Computed values

When monoclinic ThLi2Rb2O4 [C2/m, monoclinic] is calculated with PBEsol, the static εr is 10.9.
We ran PBEsol on tetragonal KRb2TeH [P4/mmm, tetragonal] (uniaxially strained by +1% along [100]) and found that its static εr is 13.6.